Computed values

Calculations on gaseous Ga(C5Me5)Me2 (name: dimethyl(pentamethylcyclopentadienyl)gallium) with G0W0@ωB97X-D3(BJ)//ωB97X-D3(BJ) (remark: not checked against measurements) yield a binding energy of occupied level 20 (counted from the highest, with levels of like energy grouped) of 24.8 eV, a binding energy of occupied level 21 (counted from the highest, with levels of like energy grouped) of 24.9 eV, a binding energy of occupied level 22 (counted from the highest, with levels of like energy grouped) of 24.9 eV and a binding energy of occupied level 23 (counted from the highest, with levels of like energy grouped) of 26.5 eV.